Calculated properties

[WC] tetragonal dititanium carbide (I4_1/amd), zinc substitutional on titanium (ZnTi), substituted fraction x = 1/16: density of states within about 0.4 eV of the Fermi energy = 0.603 states/eV per atom